Computed values

Calculations on hydrogen interstitial (H_i) in a-In-Sn-Zn-O with In:Sn:Zn = 3:1:2 (mean over O sites bonded to 3 In) with r²SCAN (remark: a learned potential made the glass; not checked against measurements) yield an energy relative to the mean O site, charge state +1 of -0.30 eV.